{"compound": "Nb2Cr3Fe", "space_group": "R-3m", "method": "r2SCAN", "net magnetic moment μ [μ_B/atom]": 0.00}